hydroxylated m-ZrO<sub>2</sub>(-111) slab with 4.5 bridge-bonded OH per nm² of surface, surface Zr atom (bonded to 6 O; 1.8 Å below the adsorbate-free surface's top heavy atom) beside intact adsorbed Ti(NMe2)4, adsorbed at an areal density of 0.75/nm² by r²SCAN ΔSCF on r²SCAN+rVV10 geometries (remark: its lab check passed, but had no case like this; its calibration, in a metal, may not carry over; a bond of the surface opens; less sure for a transition metal in a compound) → BE(Zr 3d5/2) relative to E<sub>vac</sub> of the surface prior to adsorption (single-line experimental calibration) 186.23 eV